Computed values

formula, space group, case, method, remark, result
α-cristobalite SiO2(101) with 4.9 Si-H per nm², -, "recoil ejection of SiH from the surface, kick along the outward normal to the group SiH as a whole, which has 3 Si-O bonds to the surface and whose Si lies 1.35 Å below the highest atom, 1.63 nm² cell at 0 K", HSE06 on r2SCAN geometries, not checked against measurements, energy to remove a neutral SiH fragment to infinity without any relaxation 16.22 eV
Pt, Fm-3m, "free-standing 4.07 nm thick (111) film, 18 atomic layers, 300 K, current along [10-1], by projection on atomic spheres", DFT (PBEsol), -, fraction of the ballistic conductance carried by layer 1 from the top 5.2 %; fraction of the ballistic conductance carried by layer 2 from the top 6.0 %; fraction of the ballistic conductance carried by layer 3 from the top 5.7 %; fraction of the ballistic conductance carried by layer 4 from the top 5.5 %; fraction of the ballistic conductance carried by layer 5 from the top 5.5 %; fraction of the ballistic conductance carried by layer 6 from the top 5.5 %
reaction Cu(acac)2* → Cu(acac)* + acac* on Al-terminated θ-CuAl2(001) precovered with 2.7 C2H5 per nm², -, "1.83 nm² cell, acac: acetylacetonate", rev-vdW-DF2, this method missed its lab check on clean surfaces' barriers; the surface itself rearranges; a bond is so stretched that an adsorbate may be little more than its pieces; it may split as it lands; the saddle has no imaginary mode on a rigid slab, forward activation barrier from the adsorbed reactant 0.31 eV
Si-Si scission by HF2⁻(aq) (Si model cluster: SiHF2-SiH3), -, "with 3 extra explicit water molecules and 1 M etchant, via an associative route", ωB97M-V/SMD//B3LYP-D4, this method missed its lab check; the change with temperature is unreliable, "activation free energy at 80 °C (largest rise from the reactants or any earlier minimum) 64.7 kJ/mol; log10 k (Eyring, per bond, k in s⁻¹, 80 °C, 1 M etchant) 3.3"
Ni5Al3, No. 65, "Ni self-interstitial, Ni-Ni split interstitial at Ni site, oriented near ⟨001⟩, cell with a < b", RPBE + dilute-defect thermodynamics with r2SCAN vibrations, not checked against measurements, log10 of the equilibrium defect concentration per lattice site at 400 °C in the stoichiometric crystal -23.4; base-10 logarithm of the equilibrium number of defects per lattice site at 400 °C in off-stoichiometric material with 0.2 at.% excess aluminum -23.8; base-10 logarithm of the equilibrium number of defects per lattice site at 400 °C in off-stoichiometric material with 0.2 at.% excess nickel -23.0
c-Si, -, "complex of a substitutional Bi dopant and a substitutional C dopant, charge -1, Cs but nearly C3v symmetry, local vibrational mode: the highest of 2", RPBE at r2SCAN's lattice, -, "ω_harm (64-site cell, 1 k-point) 762 1/cm"
Pt3Ge2, Cmcm, "r2SCAN structure, axes a < c < b", r2SCAN + spin-orbit coupling + Boltzmann transport with a constant mean free path, the same calculation in r2SCAN missed its lab check; a component's sign depends on the scattering that is assumed, "low-field ordinary Hall constant at 295 K for a field applied along the a direction (positive if hole-like) -0.121 ×10⁻¹⁰ m³/C; initial slope dρ_H/dB of the ordinary Hall resistivity for B ∥ b at 295 K (negative if electron-like) -0.670 ×10⁻¹⁰ m³/C; ordinary part of the weak-field Hall coefficient at 295 K for H//c (R_H < 0 if electron-like) -1.31 ×10⁻¹⁰ m³/C; low-field ordinary Hall constant at 295 K, averaged over field directions (positive if hole-like) -0.700 ×10⁻¹⁰ m³/C"
HfZrO4, No. 7, "N_i migration, an ordered alloy, path: the lowest for long-range travel along one line, charge -3", r2SCAN meta-GGA, a rival form or path lies close; not checked against measurements, migration energy E_m at ΔV/V_0 = -1.5% (hydrostatic) 1.207 eV; migration energy E_m at ΔV/V_0 = +1.5% (hydrostatic) 1.332 eV; activation energy for migration under +2% biaxial strain in the (001) plane 1.609 eV; E_m under [100] uniaxial stress at -1% strain 1.195 eV; E_m under [100] uniaxial stress at +1% strain 1.347 eV
MoNI* on the Mo/N-terminated β-Mo2N(001) surface, -, -, RPBE//rev-vdW-DF2, the same calculation in rev-vdW-DF2 missed its lab check, "formation energy ΔE_f with respect to solid molybdenum and gaseous HI, NH3 and H2 -0.68 eV"
amorphous phase of In-Ga-Zn-O with 1:2:1 cation stoichiometry, -, "O vacancy holding one H (charge 0; as H on metal; the missing O was bonded to 1 In, 2 Ga and 1 Zn; nearest metals Ga at 1.7 Å, In at 1.8 Å, Ga at 2.1 Å, Zn at 2.6 Å and Zn at 3.6 Å)", HSE06 on r2SCAN geometries, not checked against measurements; a learned potential made the glass; this form is never the stable one in HSE06, "square root of the second central moment of the full EPR spectrum due to In, Ga and H hyperfine interactions 161.9 mT; square root of the second central moment of the full EPR spectrum due to In, Ga and H hyperfine interactions without the nucleus contributing most 57.9 mT; PR_spin (fraction of cell, ≈170 atoms) 0.048"
NiAl, No. 221, "free-standing wire, 1.46 nm across and running along [110],, 58-atom Al29Ni29 repeat unit", RPBE on rescaled r2SCAN geometries, this method missed its lab check on elements' work functions, WF 4.25 eV
C, No. 227, "glide on (111) with slip vector 1/6[11-2], glide set, n-type, free carriers 10×10²⁰ /cm³", r2SCAN meta-GGA, -, modulus of the Burgers vector for this slip 1.453 Å
Mo3Al, Pm-3n, -, RPBE on rescaled r2SCAN geometries, -, DOS_bulk(E_F) 0.461 states/(eV atom)
wurtzite ZnO, -, "Cu at an interstitial site, direction-averaged, defect charge +1, carrier-phonon scattering not included", r2SCAN + T-matrix and Boltzmann transport, this method missed its lab check on dopants that give free carriers; the defect's scattering is probably a little low, "k_L (300 K, defect conc. 1e17 cm⁻³) 48.0 W/(m·K); lattice thermal conductivity at 300 K for a defect concentration of 1 × 10¹⁸ cm⁻³ 47.3 W/(m·K); lattice thermal conductivity at 300 K for a defect concentration of 1 × 10¹⁹ cm⁻³ 42.3 W/(m·K); lattice contribution to the thermal conductivity at 300 K with 1 × 10²⁰ defects per cm³ 26.9 W/(m·K); κ_lat(300 K) at a defect concentration of 1×10²¹ cm⁻³ 10.5 W/(m·K)"
interstitial N at the Σ7 (321)[-111] symmetric tilt grain boundary in CsCl-type RuAl, -, area per solute atom of 1.00 nm², RPBE, not checked against measurements, interstitial segregation energy from bulk RuAl at the lowest-energy segregation site (negative if exothermic) -0.70 eV
amorphous phase of In-Ga-Zn-O with 2:1:1 cation stoichiometry, -, "O atom (bonded to 2 In, 1 Ga and 1 Zn; 3.29 Å from the defect) at interstitial H (charge +1; as a hydroxyl; nearest metals In at 2.6 Å, Ga at 2.6 Å, In at 2.7 Å, Ga at 2.8 Å and In at 2.8 Å)", r2SCAN meta-GGA, "not checked against measurements; a learned potential made the glass; without the cell's charged background, about 0.2 eV higher per unit of positive charge; with the core hole its sign may differ", O 1s XPS binding energy shift (initial-state approximation) referenced to the mean of all O sites in the defect-free film 0.17 eV; initial-state oxygen 1s core-electron binding energy minus that of the same atom without the defect 0.14 eV